Calculated properties

| crystal | symmetry | theory | magnetic moment [μB per atom] |
|---|---|---|---|
| rhombohedral Li₆Al | R3̄m, #166 | DFT (r2SCAN) | 0.00 |